Relaxed structures from a DFT study of N on O's site near the interface of SiO2 on the polar faces of Al0.25Ga0.75N

They can include metastable forms and reference structures, such as a clean host or a free molecule. Learned potentials proposed many of the starting structures, and made any amorphous part.

A periodic cell (Al20Ga59H6N76O72Si33, charge +2, net moment 1 μB), relaxed in r2SCAN:
266
Lattice="11.4786 0 0 -0.4415 11.4701 0 0.8757 -0.6175 24.9292" pbc="T T T"
N 8.52 7.109 0.411
N 2.347 8.853 0.411
N 3.365 5.78 0.63
N 5.495 7.982 0.553
N 9.48 4.148 0.682
N 6.303 4.873 0.698
N 0.218 6.454 0.668
N 7.81 10.353 0.737
N 1.935 0.438 0.827
N 7.272 1.899 0.818
N 1.093 3.412 0.806
N 10.786 9.552 0.803
N 10.428 1.127 0.857
N 4.165 2.7 0.891
N 4.621 11.064 0.933
Ga 10.337 7.701 1.203
Ga 7.276 8.508 1.215
Ga 4.116 9.237 1.22
Ga 11.235 4.715 1.349
Ga 8.089 5.37 1.323
Al 5.083 6.203 1.313
Ga 1.965 7.05 1.254
Al 1.087 10.079 1.255
Ga 6.858 0.103 1.37
Ga 3.721 0.903 1.396
Al 0.641 1.67 1.426
Ga 9.069 2.372 1.391
Ga 2.846 4.02 1.37
Al 9.531 10.852 1.389
Ga 5.942 3.149 1.483
N 8.075 5.442 3.248
N 5.059 6.231 3.212
N 2.011 7.024 3.223
N 10.308 7.72 3.172
N 7.208 8.49 3.175
N 4.145 9.214 3.207
N 1.137 9.996 3.167
N 6.821 0.095 3.297
N 3.746 0.88 3.325
N 0.658 1.654 3.285
N 9.012 2.405 3.317
N 2.854 4.02 3.304
N 11.214 4.698 3.271
N 9.475 10.8 3.256
N 5.944 3.21 3.379
Al 5.479 7.991 3.848
Ga 10.813 9.506 3.843
Ga 1.961 0.334 3.893
Ga 10.361 1.123 3.924
Ga 1.08 3.443 3.934
Ga 9.444 4.201 3.934
Al 6.348 4.98 3.917
Al 3.306 5.765 3.886
Ga 0.2 6.491 3.874
Ga 8.554 7.235 3.882
Al 2.409 8.768 3.877
Ga 7.707 10.268 3.908
Ga 4.607 11.026 3.919
Ga 7.25 1.887 3.973
Ga 4.154 2.685 3.959
N 1.959 0.346 5.821
N 10.347 1.116 5.848
N 6.352 4.979 5.801
N 3.266 5.767 5.783
N 0.215 6.459 5.833
N 8.552 7.252 5.825
N 5.453 8.032 5.752
N 2.432 8.747 5.791
N 10.801 9.517 5.786
N 7.219 1.846 5.893
N 4.143 2.664 5.881
N 1.028 3.452 5.857
N 9.474 4.216 5.864
N 7.654 10.311 5.853
N 4.628 11.013 5.87
Al 1.957 6.99 6.417
Al 4.172 9.258 6.446
Al 6.794 0.091 6.484
Ga 3.724 0.848 6.481
Ga 0.642 1.633 6.481
Ga 9.011 2.4 6.466
Ga 5.926 3.196 6.501
Ga 2.808 3.974 6.462
Al 11.216 4.703 6.456
Ga 8.108 5.469 6.517
Ga 5.04 6.255 6.503
Ga 10.332 7.75 6.46
Ga 7.207 8.51 6.501
Ga 1.08 10.035 6.459
Ga 9.462 10.783 6.452
N 11.205 4.671 8.336
N 1.949 6.964 8.312
N 6.782 0.109 8.376
N 3.692 0.889 8.429
N 0.67 1.583 8.416
N 8.997 2.388 8.378
N 5.886 3.231 8.444
N 2.829 3.926 8.389
N 10.3 7.773 8.403
N 4.202 9.234 8.356
N 1.087 10.098 8.416
N 9.46 10.769 8.383
N 8.056 5.448 8.464
N 5.081 6.251 8.489
N 7.157 8.484 8.458
Al 4.134 2.681 8.946
Ga 2.402 8.762 8.919
Ga 10.33 1.105 8.985
Ga 7.227 1.91 9.036
Ga 9.438 4.17 9.029
Ga 3.293 5.692 9.039
Ga 0.141 6.465 8.954
Ga 7.679 10.285 9.014
Ga 4.58 11.045 9.034
Al 1.975 0.372 9.059
Ga 1.05 3.396 9.053
Al 6.339 4.957 9.143
Ga 8.537 7.243 9.116
Ga 10.801 9.539 9.086
Al 5.442 8.011 9.156
N 4.094 2.732 10.778
N 2.376 8.69 10.848
N 10.31 1.12 10.885
N 9.442 4.106 10.939
N 0.169 6.486 10.881
N 7.704 10.291 10.932
N 2.001 0.39 11.008
N 7.261 1.915 10.985
N 1.001 3.308 10.997
N 3.216 5.725 11.018
N 4.54 11.024 11.024
N 6.321 4.937 11.105
N 8.549 7.243 11.057
N 5.356 8.078 11.148
N 10.842 9.576 11.083
Al 1.891 6.958 11.198
Ga 6.802 0.112 11.539
Ga 3.812 1.008 11.52
Ga 11.206 4.671 11.543
Ga 9.447 10.83 11.543
Al 0.558 1.535 11.583
Al 9.029 2.37 11.569
Ga 5.824 3.085 11.584
Ga 1.192 10.049 11.601
Ga 2.76 3.896 11.662
Ga 8.167 5.406 11.677
Ga 7.228 8.539 11.704
Al 3.954 9.332 11.656
Ga 4.978 6.217 11.82
Ga 10.345 7.739 11.757
O 5.046 1.977 13.036
O 2.611 9.722 13.115
O 11.7 0.925 13.193
H 2.812 3.809 13.182
O 6.924 -0.068 13.313
O 9.31 2.124 13.262
O 11.353 5.11 13.293
H 10.544 7.848 13.273
O 8.656 5.23 13.404
O 7.501 8.908 13.479
O 4.936 6.054 13.652
O 9.063 11.024 13.778
Si 10.283 1.062 13.975
Si 7.476 10.402 14.067
Si 10.046 5.208 14.217
Si 5.159 2.269 14.647
O 3.206 7.686 14.683
Si 2.948 9.269 14.691
O 6.34 3.403 14.796
O 4.354 10.03 14.864
Si 4.093 6.35 14.995
O 3.685 2.702 15.157
O 10.049 6.529 15.204
O 10.106 3.986 15.276
O 2.962 5.214 15.293
O 10.602 1.434 15.516
O 5.57 1.011 15.561
O 6.866 10.462 15.592
O 1.111 3.226 15.728
Si 5.307 10.908 15.827
Si 2.65 3.728 15.856
O 7.712 5.545 15.942
O 1.851 9.579 15.851
Si 11.027 2.928 16.043
Si 7.071 4.034 16.105
Si 8.898 6.631 16.313
O 5.003 6.564 16.371
O 8.563 8.232 16.545
O 10.859 9.606 16.671
O 8.072 2.955 16.796
O 5.875 4.237 17.187
Si 0.92 9.404 17.177
O 4.714 10.582 17.302
O 2.938 3.737 17.432
Si 9.413 9.348 17.354
O 10.571 2.998 17.618
Si 5.53 5.734 17.697
O 8.594 10.729 17.678
O 9.415 6.172 17.788
O 1.061 7.964 17.955
Si 9.02 2.93 18.117
O 1.297 10.573 18.265
O 6.861 6.245 18.544
Si 5.213 -0.418 18.838
Si 3.06 4.587 18.777
O 4.327 5.604 18.765
Si 8.346 0.026 18.923
O 9.76 8.886 18.884
O 6.78 -0.102 19.046
O 8.819 1.55 18.962
O 1.753 5.529 18.978
Si 8.375 5.748 18.955
O 4.379 0.941 19.122
O 8.544 4.135 19.112
Si 1.348 7.058 19.291
Si 1.527 -0.376 19.793
O 4.305 9.785 19.764
O 3.268 3.431 19.885
O 2.005 1.141 20.07
Si 3.478 1.856 20.139
O 2.589 7.748 20.076
Si 9.824 9.82 20.199
O 10.98 10.936 20.175
O 8.858 6.453 20.341
O 11.528 6.938 20.285
O 8.367 10.648 20.352
Si 3.166 9.111 20.706
O 1.932 10.162 20.817
Si 10.136 7.138 21.061
O 9.937 8.729 21.353
O 5.991 -0.053 21.614
O 4.247 1.856 21.571
Ga 6.908 10.376 21.983
O 3.709 8.783 22.228
Si 5.335 1.118 22.498
O 10.122 6.543 22.6
N 6.85 8.657 22.811
O 5.396 4.26 23.139
O 2.847 4.828 23.233
O 1.617 7.362 23.181
O 8.33 -0.369 23.341
O 6.503 1.963 23.274
O 10.3 1.952 23.344
O 11.584 4.328 23.26
O 7.426 6.135 23.345
O 8.26 8.517 23.341
O 4.809 6.745 23.405
O 1.668 0.885 23.455
O 8.968 4.309 23.451
Si 2.751 8.425 23.527
O 4.349 0.379 23.634
Si 9.022 6.038 23.648
O 10.367 10.303 23.569
Ga 6.983 3.717 23.739
Ga 1.288 5.638 23.653
Si 6.307 7.292 23.695
O 1.987 9.862 23.68
Ga 11.383 0.564 23.82
Si 10.395 3.461 23.836
Si 4.286 5.2 23.755
Si 8.843 9.965 23.932
Si 2.831 -0.075 23.993
H 8.088 1.235 24.723
H 1.983 2.78 24.71
H 11.622 9.016 24.711
H 5.125 2.06 24.807

A periodic cell (Al20Ga59H6N76O72Si33, net moment 1 μB), relaxed in r2SCAN:
266
Lattice="11.4786 0 0 -0.4415 11.4701 0 0.8757 -0.6175 24.9292" pbc="T T T"
N 8.532 7.198 0.495
N 4.602 10.987 0.544
N 5.39 7.841 0.595
N 2.275 8.806 0.602
N 9.393 4.137 0.665
N 6.244 4.898 0.746
N 0.154 6.423 0.708
N 7.21 1.883 0.831
N 1.022 3.368 0.841
N 3.254 5.719 0.765
N 7.773 10.304 0.838
N 1.875 0.396 0.882
N 10.375 1.109 0.928
N 10.754 9.553 0.853
N 4.13 2.676 0.959
Ga 8.046 5.409 1.248
Ga 4.089 9.237 1.214
Ga 6.752 0.053 1.298
Ga 3.752 0.804 1.289
Ga 11.144 4.678 1.338
Ga 10.306 7.709 1.256
Ga 7.176 8.485 1.268
Al 1.051 10.051 1.302
Ga 9.004 2.367 1.389
Ga 2.769 3.941 1.435
Al 5.007 6.156 1.397
Ga 1.873 7.043 1.368
Al 9.476 10.831 1.437
Al 0.594 1.63 1.463
Ga 5.912 3.158 1.477
N 8.033 5.439 3.232
N 10.275 7.71 3.228
N 7.141 8.464 3.229
N 4.112 9.196 3.234
N 1.089 9.977 3.231
N 6.763 0.075 3.269
N 3.726 0.835 3.277
N 0.621 1.633 3.326
N 8.967 2.389 3.334
N 11.162 4.675 3.284
N 4.997 6.198 3.288
N 1.954 6.99 3.319
N 9.435 10.778 3.309
N 5.91 3.195 3.394
N 2.801 3.981 3.364
Ga 1.948 0.318 3.881
Ga 10.317 1.109 3.926
Ga 4.123 2.633 3.934
Ga 9.384 4.192 3.92
Al 6.319 4.96 3.919
Al 3.255 5.727 3.93
Ga 0.145 6.461 3.905
Ga 8.506 7.216 3.885
Al 5.419 7.97 3.877
Al 2.378 8.754 3.897
Ga 10.777 9.495 3.877
Ga 7.645 10.26 3.893
Ga 4.572 10.999 3.906
Ga 7.202 1.853 3.951
Ga 1.023 3.421 3.953
N 1.936 0.333 5.829
N 6.325 4.96 5.815
N 3.232 5.741 5.827
N 8.517 7.236 5.842
N 5.414 8.01 5.787
N 2.402 8.728 5.824
N 10.768 9.503 5.823
N 10.313 1.102 5.862
N 7.187 1.825 5.892
N 4.114 2.638 5.879
N 0.99 3.435 5.883
N 9.437 4.203 5.869
N 0.176 6.437 5.871
N 7.615 10.296 5.859
N 4.597 10.995 5.881
Al 1.924 6.971 6.429
Ga 9.422 10.771 6.445
Al 6.762 0.075 6.477
Ga 3.7 0.829 6.476
Ga 0.611 1.612 6.473
Ga 8.975 2.386 6.453
Ga 5.896 3.173 6.486
Ga 2.78 3.942 6.461
Al 11.177 4.682 6.463
Ga 8.078 5.453 6.517
Ga 5.012 6.232 6.51
Ga 10.295 7.734 6.465
Ga 7.173 8.497 6.497
Al 4.14 9.244 6.453
Ga 1.053 10.023 6.457
N 11.18 4.656 8.346
N 1.929 6.948 8.331
N 6.761 0.098 8.376
N 3.672 0.876 8.436
N 0.646 1.569 8.418
N 8.975 2.377 8.374
N 5.865 3.218 8.443
N 2.81 3.906 8.398
N 10.273 7.762 8.411
N 4.179 9.222 8.369
N 1.064 10.084 8.423
N 9.435 10.76 8.384
N 8.035 5.435 8.472
N 5.061 6.235 8.506
N 7.133 8.473 8.464
Al 4.118 2.666 8.946
Ga 0.115 6.454 8.944
Ga 2.379 8.749 8.916
Al 1.953 0.358 9.041
Ga 10.306 1.094 8.974
Ga 7.208 1.899 9.024
Ga 1.031 3.381 9.043
Ga 9.414 4.156 9.027
Ga 3.275 5.673 9.038
Ga 7.657 10.274 9.005
Ga 4.563 11.032 9.024
Al 6.322 4.941 9.14
Ga 8.513 7.232 9.11
Ga 10.774 9.529 9.074
Al 5.423 7.999 9.155
N 4.089 2.717 10.786
N 10.3 1.112 10.88
N 9.434 4.097 10.941
N 0.152 6.482 10.867
N 2.361 8.677 10.852
N 7.693 10.284 10.924
N 1.985 0.377 10.992
N 7.259 1.908 10.974
N 0.995 3.3 10.99
N 3.205 5.712 11.029
N 4.534 11.014 11.019
N 6.32 4.926 11.104
N 8.535 7.238 11.05
N 5.344 8.073 11.147
N 10.825 9.57 11.076
Al 1.874 6.943 11.186
Ga 6.795 0.109 11.526
Ga 3.793 0.984 11.476
Ga 11.201 4.666 11.527
Ga 9.433 10.825 11.538
Al 0.549 1.531 11.562
Al 9.022 2.36 11.564
Ga 5.827 3.077 11.589
Ga 1.176 10.038 11.569
Ga 2.751 3.881 11.666
Ga 8.165 5.404 11.675
Ga 10.33 7.733 11.745
Ga 7.219 8.535 11.693
Al 3.942 9.325 11.66
Ga 4.979 6.211 11.808
O 5.118 2.019 13.052
O 2.683 9.73 13.101
O 11.719 0.941 13.179
H 2.802 3.773 13.185
O 6.951 -0.065 13.296
O 9.317 2.127 13.257
O 11.412 5.15 13.261
H 10.537 7.853 13.258
O 8.718 5.283 13.389
O 7.529 8.912 13.461
O 5.007 6.061 13.638
O 9.092 11.034 13.757
Si 10.306 1.078 13.969
Si 7.505 10.406 14.048
Si 10.111 5.252 14.195
Si 5.252 2.318 14.656
O 3.334 7.739 14.678
Si 3.016 9.312 14.686
O 6.424 3.462 14.79
O 4.372 10.136 14.906
Si 4.181 6.382 14.986
O 3.777 2.751 15.164
O 10.182 4.005 15.216
O 10.136 6.559 15.193
O 3.025 5.263 15.258
O 10.658 1.468 15.498
O 5.679 1.071 15.579
O 6.917 10.471 15.567
O 1.192 3.253 15.677
Si 2.722 3.777 15.829
O 1.868 9.58 15.794
O 7.799 5.597 15.924
Si 5.385 10.963 15.857
Si 11.105 2.965 16.005
Si 7.168 4.085 16.096
Si 8.986 6.683 16.305
O 5.097 6.585 16.352
O 8.64 8.276 16.512
O 10.903 9.686 16.637
O 8.181 3.011 16.757
Si 0.954 9.427 17.14
O 5.977 4.278 17.186
Si 9.459 9.414 17.345
O 4.878 10.627 17.347
O 3.002 3.815 17.402
O 10.677 3.086 17.575
O 8.596 10.764 17.626
Si 5.638 5.779 17.692
O 9.512 6.22 17.769
O 1.072 7.97 17.886
Si 9.126 2.982 18.087
O 1.42 10.567 18.212
O 6.966 6.294 18.527
O 4.427 5.66 18.748
Si 3.149 4.658 18.75
O 9.855 8.921 18.843
Si 5.364 -0.347 18.885
O 8.964 1.605 18.894
Si 8.472 0.078 18.955
O 1.857 5.608 18.953
Si 8.484 5.8 18.951
O 6.89 0.067 19.129
O 4.465 0.995 19.082
O 8.635 4.185 19.073
Si 1.413 7.131 19.256
Si 1.641 -0.33 19.727
O 3.365 3.492 19.839
O 4.451 9.864 19.802
O 2.029 1.232 19.872
Si 3.507 1.898 20.049
O 2.638 7.9 19.975
O 11.144 10.909 20.14
Si 9.924 9.86 20.174
O 8.973 6.484 20.331
O 11.627 6.952 20.273
O 8.606 10.775 20.263
Si 3.269 9.204 20.698
O 2.11 10.335 20.794
Si 10.247 7.165 21.073
O 10.054 8.753 21.322
O 4.151 1.843 21.52
O 5.928 -0.059 22.111
O 3.709 8.773 22.195
Si 5.162 1.247 22.605
O 10.235 6.542 22.61
N 6.154 8.393 22.805
O 1.654 7.259 23.219
O 6.075 2.404 23.304
O 8.806 3.986 23.297
O 11.501 4.244 23.27
O 2.782 4.617 23.346
Ga 6.003 10.182 23.336
O 1.592 0.737 23.449
O 10.266 1.865 23.372
O 5.584 5.155 23.373
O 7.591 6.198 23.396
O 8.656 8.359 23.531
Si 2.908 8.217 23.577
O 10.319 10.328 23.614
O 7.696 10.864 23.568
Ga 7.047 3.955 23.723
Ga 1.182 5.559 23.669
Si 9.058 6.815 23.694
O 4.235 6.935 23.671
Si 6.098 6.95 23.707
O 4.156 0.6 23.762
Si 10.23 3.412 23.773
O 2.158 9.73 23.761
Ga 11.335 0.544 23.882
Si 2.76 -0.164 24.045
Si 4.055 5.298 23.955
Si 8.845 9.869 24.005
H 8.079 1.249 24.735
H 1.937 2.74 24.745
H 11.611 9.01 24.759
H 5.1 2.133 24.874

A periodic cell (Al20Ga59H6N76O72Si33, charge -1), relaxed in r2SCAN:
266
Lattice="11.4786 0 0 -0.4415 11.4701 0 0.8757 -0.6175 24.9292" pbc="T T T"
H 4.149 2.682 0.032
N 8.525 7.197 0.455
N 9.478 4.164 0.686
N 4.655 11.07 0.742
N 1.954 0.342 0.821
N 6.303 4.852 0.767
N 3.321 5.642 0.849
N 0.236 6.454 0.756
N 5.47 7.84 0.763
N 10.83 9.566 0.839
N 10.431 1.107 0.903
N 7.288 1.884 0.869
N 1.091 3.347 0.88
N 7.806 10.302 0.866
N 4.182 2.636 1.05
N 2.391 8.772 0.996
Ga 8.085 5.405 1.239
Ga 10.351 7.71 1.234
Ga 11.228 4.694 1.349
Ga 7.243 8.479 1.335
Ga 4.15 9.263 1.298
Ga 6.823 0.078 1.4
Ga 3.774 0.798 1.429
Al 0.666 1.592 1.434
Ga 9.082 2.388 1.384
Al 5.064 6.109 1.445
Ga 1.987 7.015 1.413
Al 1.143 10.003 1.387
Al 9.527 10.83 1.419
Ga 5.962 3.137 1.531
Ga 2.832 3.908 1.54
N 10.318 7.714 3.23
N 0.67 1.625 3.316
N 9.025 2.395 3.342
N 11.216 4.676 3.305
N 8.082 5.44 3.251
N 5.052 6.185 3.346
N 7.209 8.466 3.29
N 1.103 10.01 3.316
N 9.477 10.783 3.307
N 6.827 0.087 3.353
N 3.753 0.831 3.386
N 5.959 3.185 3.45
N 2.007 6.95 3.41
N 4.204 9.216 3.362
N 2.85 3.959 3.458
Ga 10.368 1.108 3.926
Ga 9.437 4.199 3.926
Ga 0.199 6.464 3.921
Ga 8.564 7.209 3.908
Al 5.478 7.965 3.925
Al 2.431 8.75 3.867
Ga 10.808 9.498 3.901
Ga 7.704 10.26 3.934
Ga 1.97 0.322 3.951
Ga 7.269 1.863 3.991
Ga 4.174 2.627 4.004
Ga 1.057 3.41 3.975
Al 6.373 4.956 3.95
Al 3.307 5.717 3.987
Ga 4.628 10.999 3.976
N 5.465 8.003 5.838
N 2.437 8.735 5.847
N 1.965 0.345 5.891
N 10.354 1.104 5.874
N 7.237 1.833 5.934
N 4.158 2.64 5.945
N 1.02 3.433 5.913
N 9.479 4.204 5.886
N 6.372 4.958 5.85
N 3.28 5.737 5.885
N 0.206 6.44 5.9
N 8.562 7.234 5.872
N 10.796 9.504 5.853
N 7.66 10.299 5.903
N 4.64 11.008 5.947
Al 1.96 6.98 6.433
Al 6.805 0.081 6.509
Ga 3.735 0.831 6.516
Ga 0.64 1.619 6.509
Ga 9.023 2.392 6.472
Ga 5.942 3.179 6.517
Ga 2.809 3.945 6.487
Al 11.212 4.689 6.481
Ga 8.122 5.453 6.537
Ga 5.057 6.23 6.54
Ga 10.334 7.735 6.487
Ga 7.218 8.495 6.522
Al 4.176 9.243 6.462
Ga 1.09 10.018 6.47
Ga 9.464 10.777 6.471
N 1.953 6.956 8.35
N 6.794 0.107 8.409
N 9.009 2.386 8.398
N 2.828 3.914 8.425
N 11.206 4.663 8.37
N 10.303 7.771 8.438
N 4.21 9.226 8.388
N 1.091 10.093 8.447
N 9.469 10.772 8.413
N 3.695 0.883 8.474
N 0.669 1.58 8.455
N 5.895 3.228 8.476
N 8.064 5.44 8.497
N 5.092 6.241 8.536
N 7.167 8.477 8.493
Ga 2.408 8.759 8.918
Ga 10.334 1.104 9.002
Ga 7.238 1.91 9.036
Al 4.14 2.676 8.954
Ga 9.443 4.165 9.045
Ga 3.3 5.682 9.044
Ga 0.143 6.461 8.958
Ga 7.69 10.279 9.015
Ga 4.587 11.037 9.032
Al 1.975 0.366 9.069
Ga 1.053 3.392 9.07
Ga 8.546 7.237 9.124
Ga 10.808 9.537 9.092
Al 6.347 4.952 9.16
Al 5.45 8.006 9.166
N 4.096 2.737 10.789
N 10.317 1.126 10.911
N 0.173 6.491 10.889
N 2.384 8.689 10.853
N 7.716 10.293 10.934
N 1.997 0.393 11.022
N 7.273 1.922 10.987
N 1.006 3.318 11.021
N 9.449 4.109 10.96
N 3.223 5.726 11.036
N 4.545 11.028 11.03
N 6.325 4.944 11.128
N 8.562 7.242 11.066
N 10.848 9.581 11.097
Al 1.897 6.959 11.176
N 5.364 8.085 11.164
Ga 6.809 0.117 11.508
Ga 3.809 1.005 11.492
Ga 9.455 10.833 11.545
Al 0.566 1.547 11.593
Al 9.032 2.376 11.578
Ga 5.835 3.091 11.578
Ga 11.213 4.684 11.554
Ga 1.198 10.047 11.597
Ga 2.768 3.901 11.67
Ga 8.172 5.413 11.678
Ga 7.241 8.538 11.687
Al 3.958 9.339 11.65
Ga 4.98 6.229 11.827
Ga 10.355 7.744 11.761
O 5.087 2.018 13.026
O 2.607 9.756 13.088
O 11.72 0.992 13.222
H 2.82 3.814 13.19
O 6.946 -0.08 13.277
O 9.299 2.147 13.275
O 11.362 5.178 13.292
H 10.56 7.871 13.274
O 8.662 5.265 13.406
O 7.571 8.905 13.453
O 4.923 6.125 13.666
O 9.096 11.052 13.756
Si 10.293 1.103 13.984
Si 7.519 10.404 14.019
Si 10.052 5.279 14.213
Si 5.193 2.346 14.62
O 3.197 7.758 14.705
Si 2.922 9.342 14.673
O 6.333 3.519 14.759
O 4.316 10.134 14.834
Si 4.07 6.412 15.003
O 3.707 2.739 15.13
O 10.032 6.606 15.183
O 10.131 4.052 15.255
O 2.949 5.255 15.27
O 5.671 1.092 15.494
O 10.592 1.494 15.524
O 6.888 10.458 15.516
O 1.122 3.256 15.697
Si 5.361 10.98 15.739
Si 2.661 3.758 15.827
O 1.755 9.653 15.751
O 7.669 5.672 15.888
Si 11.033 2.99 16.033
Si 7.061 4.155 16.069
Si 8.867 6.744 16.278
O 4.951 6.627 16.387
O 8.527 8.334 16.499
O 10.73 9.829 16.526
O 8.09 3.097 16.736
Si 0.759 9.457 17.042
O 5.86 4.314 17.152
O 4.859 10.689 17.225
Si 9.327 9.51 17.299
O 2.966 3.747 17.394
O 10.579 3.114 17.597
O 0.702 7.917 17.625
O 8.429 10.831 17.604
Si 5.478 5.786 17.708
O 9.367 6.257 17.74
Si 9.015 3.041 18.08
O 1.235 10.523 18.19
O 6.808 6.315 18.526
Si 5.24 -0.212 18.723
Si 2.981 4.62 18.735
O 4.393 1.171 18.831
O 1.645 5.553 18.772
O 4.27 5.613 18.762
O 9.791 9.047 18.787
Si 8.328 0.137 18.946
O 8.819 1.663 18.876
Si 8.339 5.848 18.925
Si 1.179 7.099 18.976
O 6.748 0.122 19.14
O 8.523 4.239 19.071
O 2.514 7.92 19.336
O 4.171 10.031 19.547
Si 1.542 -0.402 19.74
O 3.136 3.476 19.864
O 2.144 1.068 20.018
Si 3.547 1.91 20.023
O 11.46 -0.426 20.134
Si 9.828 9.956 20.144
O 11.508 7.014 20.153
O 8.483 10.83 20.238
O 8.831 6.591 20.264
Si 3.102 9.082 20.284
O 1.848 10.019 20.71
Si 10.13 7.23 21
O 4.496 1.882 21.326
O 9.971 8.822 21.266
O 3.723 8.321 21.517
O 5.681 -0.333 22.141
Si 5.343 1.186 22.527
O 10.052 6.599 22.517
O 6.721 1.857 23.102
Si 3.464 8.341 23.121
O 10.494 2.024 23.331
O 11.497 4.55 23.327
O 1.63 0.493 23.378
O 8.847 4.111 23.404
O 7.345 6.268 23.378
O 2.228 7.287 23.354
O 2.743 4.436 23.509
O 4.791 6.179 23.458
O 8.501 8.348 23.547
O 2.842 9.829 23.493
O 5.272 3.714 23.574
N 5.177 8.529 23.595
Ga 5.805 10.267 23.627
O 10.202 10.381 23.58
O 7.559 10.786 23.61
O 4.179 0.917 23.718
Ga 7.095 3.587 23.736
Ga 1.416 5.67 23.747
Si 8.901 6.776 23.655
Si 10.335 3.554 23.791
Ga 11.374 0.551 23.855
Si 6.018 7.125 23.934
Si 2.962 -0.143 23.974
Si 4.205 4.792 24.006
Si 8.764 9.856 24.023
H 11.716 9.017 24.744
H 8.075 1.211 24.775
H 2.069 2.804 24.79
